{"compound": "BePbGeO4", "space_group": "Cc", "method": "at 0 K, PBEsol", "max. clamped EO coefficient rij [pm/V]": 9.55, "highest clamped EO figure of merit n³r [pm/V]": 81.3, "maximum clamped n³r/ε (ε along the applied field) [pm/V]": 3.67}
{"compound": "KSrSb", "space_group": "F-43m", "method": "at 0 K, r2SCAN", "max. clamped EO coefficient rij [pm/V]": 3.34, "clamped (n³r)_max [pm/V]": 41.7, "maximum clamped n³r/ε (ε along the applied field) [pm/V]": 4.81}
{"compound": "orthorhombic lanthanum tantalate", "method": "at 0 K, r2SCAN", "max. clamped EO coefficient rij [pm/V]": 14.49, "clamped (n³r)_max [pm/V]": 149.2, "maximum clamped n³r/ε (ε along the applied field) [pm/V]": 3.60}
{"compound": "WCsO3F", "space_group": "Cm", "method": "at 0 K, r2SCAN", "max. clamped EO coefficient rij [pm/V]": 38.14, "clamped (n³r)_max [pm/V]": 295.8, "maximum clamped n³r/ε (ε along the applied field) [pm/V]": 16.65}